amorphous oxide of In and Zn in the atomic ratio 1:3, O atom (bonded to 2 In and 1 Zn; 3.10 Å from the defect) at an O vacancy (charge +2; the missing O was bonded to 4 Zn; nearest metals Zn at 2.4 Å, Zn at 2.5 Å, Zn at 2.6 Å, Zn at 2.6 Å and Zn at 3.3 Å) | r²SCAN (remark: not checked against measurements; a learned potential made the glass; includes a lasting rearrangement of the glass; without the cell's charged background, about 0.2 eV higher per unit of positive charge; with the core hole its sign may differ) | initial-state ΔBE(O 1s) vs. the O mean in the defect-free film: 0.34 eV | initial-state chemical shift of the O 1s XPS binding energy from the same atom's defect-free value: 0.64 eV